crystal  system  theory  remark  ⟨E_seg⟩ per antisite atom (bulk Al3Sc substitutional reference, negative if bound) [eV]
Sc substituting for Al at the asymmetric 35.4° grain boundary (1 -4 1)/(-11 -4 5) (Σ27) in L12 Al3Sc  lowest arrangement found, 1.88 antisite atoms per nm²  RPBE  not checked against measurements  -1.21